DFT results

YIrGe in Pnma, orthorhombic, r2SCAN cell and atomic positions, with c > a > b
functional: PBEsol + Boltzmann transport with a constant mean free path
remark: not checked against measurements
orbital magnetoresistance with the field perpendicular to the current (three-axis average, field × mean free path = 100 T nm): 0.57 %
orbital magnetoresistance with the field perpendicular to the current (three-axis average, field × mean free path = 1000 T nm): 25 %
three-axis-averaged longitudinal orbital magnetoresistance at Bλ = 100 T·nm: 0.33 %
three-axis-averaged longitudinal orbital magnetoresistance at Bλ = 1000 T·nm: 12 %

ThCr2Si2-type BaRh2As2 in I4/mmm, r2SCAN structure
functional: r2SCAN + SOC + Boltzmann transport with a constant mean free path
remark: not checked against measurements
orbital magnetoresistance with the field perpendicular to the current (three-axis average, field × mean free path = 100 T nm): 0.74 %
orbital magnetoresistance with the field perpendicular to the current (three-axis average, field × mean free path = 1000 T nm): 30 %
three-axis-averaged longitudinal orbital magnetoresistance at Bλ = 100 T·nm: 0.31 %
three-axis-averaged longitudinal orbital magnetoresistance at Bλ = 1000 T·nm: 12 %

C14 Laves phase KAg2, DFT-r2SCAN optimised crystal structure
functional: PBEsol + Boltzmann transport with a constant mean free path
remark: not checked against measurements
orbital magnetoresistance with the field perpendicular to the current (three-axis average, field × mean free path = 100 T nm): 1.0 %
orbital magnetoresistance with the field perpendicular to the current (three-axis average, field × mean free path = 1000 T nm): 35 %
three-axis-averaged longitudinal orbital magnetoresistance at Bλ = 100 T·nm: 0.32 %
three-axis-averaged longitudinal orbital magnetoresistance at Bλ = 1000 T·nm: 8.6 %

Pt9Cu3B5 in P-62m, hexagonal, DFT-r2SCAN optimised crystal structure
functional: LAK + Boltzmann transport with a constant mean free path
remark: not checked against measurements
orbital magnetoresistance with the field perpendicular to the current (three-axis average, field × mean free path = 100 T nm): 1.7 %
orbital magnetoresistance with the field perpendicular to the current (three-axis average, field × mean free path = 1000 T nm): 61 %
three-axis-averaged longitudinal orbital magnetoresistance at Bλ = 100 T·nm: 0.66 %
three-axis-averaged longitudinal orbital magnetoresistance at Bλ = 1000 T·nm: 22 %

cubic Laves phase YIr2, DFT-r2SCAN optimised crystal structure
functional: LAK + Boltzmann transport with a constant mean free path
remark: not checked against measurements
orbital magnetoresistance with the field perpendicular to the current (three-axis average, field × mean free path = 100 T nm): 4.5 %
orbital magnetoresistance with the field perpendicular to the current (three-axis average, field × mean free path = 1000 T nm): 95 %
three-axis-averaged longitudinal orbital magnetoresistance at Bλ = 100 T·nm: 1.3 %
three-axis-averaged longitudinal orbital magnetoresistance at Bλ = 1000 T·nm: 19 %

L12 ScIr3, DFT-r2SCAN optimised crystal structure
functional: LAK + Boltzmann transport with a constant mean free path
remark: not checked against measurements
orbital magnetoresistance with the field perpendicular to the current (three-axis average, field × mean free path = 100 T nm): 1.3 %
orbital magnetoresistance with the field perpendicular to the current (three-axis average, field × mean free path = 1000 T nm): 34 %
three-axis-averaged longitudinal orbital magnetoresistance at Bλ = 100 T·nm: 0.71 %
three-axis-averaged longitudinal orbital magnetoresistance at Bλ = 1000 T·nm: 11 %

SrIrIn2 in Cmcm, orthorhombic, DFT-r2SCAN optimised structure, a_0 < c_0 < b_0
functional: r2SCAN + SOC + Boltzmann transport with a constant mean free path
remark: not checked against measurements
orbital magnetoresistance with the field perpendicular to the current (three-axis average, field × mean free path = 100 T nm): 2.0 %
orbital magnetoresistance with the field perpendicular to the current (three-axis average, field × mean free path = 1000 T nm): 58 %
three-axis-averaged longitudinal orbital magnetoresistance at Bλ = 100 T·nm: 0.63 %
three-axis-averaged longitudinal orbital magnetoresistance at Bλ = 1000 T·nm: 14 %

AlB2-type vanadium diboride in P6/mmm, hexagonal, DFT-r2SCAN optimised crystal structure
functional: HSE06 + Boltzmann transport with a constant mean free path
remark: not checked against measurements
orbital magnetoresistance with the field perpendicular to the current (three-axis average, field × mean free path = 100 T nm): 0.38 %
orbital magnetoresistance with the field perpendicular to the current (three-axis average, field × mean free path = 1000 T nm): 18 %
three-axis-averaged longitudinal orbital magnetoresistance at Bλ = 100 T·nm: 0.16 %
three-axis-averaged longitudinal orbital magnetoresistance at Bλ = 1000 T·nm: 7.9 %

Sr3Al2Ge2 in Immm, orthorhombic, crystal structure from r²SCAN, cell edges a, b, c in order of increasing length
functional: HSE06 + Boltzmann transport with a constant mean free path
remark: not checked against measurements
orbital magnetoresistance with the field perpendicular to the current (three-axis average, field × mean free path = 100 T nm): 0.57 %
orbital magnetoresistance with the field perpendicular to the current (three-axis average, field × mean free path = 1000 T nm): 31 %
three-axis-averaged longitudinal orbital magnetoresistance at Bλ = 100 T·nm: 0.23 %
three-axis-averaged longitudinal orbital magnetoresistance at Bλ = 1000 T·nm: 9.4 %

Li2Tl in Cmcm, orthorhombic, DFT-r2SCAN optimised structure, a_0 < c_0 < b_0
functional: r2SCAN + SOC + Boltzmann transport with a constant mean free path
remark: not checked against measurements
orbital magnetoresistance with the field perpendicular to the current (three-axis average, field × mean free path = 100 T nm): 1.2 %
orbital magnetoresistance with the field perpendicular to the current (three-axis average, field × mean free path = 1000 T nm): 31 %
three-axis-averaged longitudinal orbital magnetoresistance at Bλ = 100 T·nm: 0.36 %
three-axis-averaged longitudinal orbital magnetoresistance at Bλ = 1000 T·nm: 13 %

ScCuSi in Pnma, orthorhombic, r2SCAN cell and atomic positions, with c > a > b
functional: r2SCAN + Boltzmann transport with a constant mean free path
remark: not checked against measurements
orbital magnetoresistance with the field perpendicular to the current (three-axis average, field × mean free path = 100 T nm): 2.6 %
orbital magnetoresistance with the field perpendicular to the current (three-axis average, field × mean free path = 1000 T nm): 59 %
three-axis-averaged longitudinal orbital magnetoresistance at Bλ = 100 T·nm: 0.76 %
three-axis-averaged longitudinal orbital magnetoresistance at Bλ = 1000 T·nm: 10 %

Pd3TlH in Pm-3m, cubic, DFT-r2SCAN optimised crystal structure
functional: LAK + Boltzmann transport with a constant mean free path
remark: not checked against measurements
orbital magnetoresistance with the field perpendicular to the current (three-axis average, field × mean free path = 100 T nm): 1.2 %
orbital magnetoresistance with the field perpendicular to the current (three-axis average, field × mean free path = 1000 T nm): 49 %
three-axis-averaged longitudinal orbital magnetoresistance at Bλ = 100 T·nm: 0.15 %
three-axis-averaged longitudinal orbital magnetoresistance at Bλ = 1000 T·nm: 3.4 %

BaPtGe3 in I4mm, tetragonal, DFT-r2SCAN optimised crystal structure
functional: r2SCAN + Boltzmann transport with a constant mean free path
remark: not checked against measurements
orbital magnetoresistance with the field perpendicular to the current (three-axis average, field × mean free path = 100 T nm): 1.5 %
orbital magnetoresistance with the field perpendicular to the current (three-axis average, field × mean free path = 1000 T nm): 40 %
three-axis-averaged longitudinal orbital magnetoresistance at Bλ = 100 T·nm: 0.68 %
three-axis-averaged longitudinal orbital magnetoresistance at Bλ = 1000 T·nm: 13 %

E-phase TiNiSi, r2SCAN cell and atomic positions, with c > a > b
functional: r2SCAN + Boltzmann transport with a constant mean free path
remark: not checked against measurements
orbital magnetoresistance with the field perpendicular to the current (three-axis average, field × mean free path = 100 T nm): 3.5 %
orbital magnetoresistance with the field perpendicular to the current (three-axis average, field × mean free path = 1000 T nm): 110 %
three-axis-averaged longitudinal orbital magnetoresistance at Bλ = 100 T·nm: 1.2 %
three-axis-averaged longitudinal orbital magnetoresistance at Bλ = 1000 T·nm: 17 %

RhSn in P213, r2SCAN structure
functional: r2SCAN + Boltzmann transport with a constant mean free path
remark: not checked against measurements
orbital magnetoresistance with the field perpendicular to the current (three-axis average, field × mean free path = 100 T nm): 2.3 %
orbital magnetoresistance with the field perpendicular to the current (three-axis average, field × mean free path = 1000 T nm): 110 %
three-axis-averaged longitudinal orbital magnetoresistance at Bλ = 100 T·nm: 0.47 %
three-axis-averaged longitudinal orbital magnetoresistance at Bλ = 1000 T·nm: 11 %

HgTl in Pm-3m, cubic, DFT-r2SCAN optimised crystal structure
functional: HSE06 + Boltzmann transport with a constant mean free path
remark: not checked against measurements
orbital magnetoresistance with the field perpendicular to the current (three-axis average, field × mean free path = 100 T nm): 0.42 %
orbital magnetoresistance with the field perpendicular to the current (three-axis average, field × mean free path = 1000 T nm): 15 %
three-axis-averaged longitudinal orbital magnetoresistance at Bλ = 100 T·nm: 0.17 %
three-axis-averaged longitudinal orbital magnetoresistance at Bλ = 1000 T·nm: 4.9 %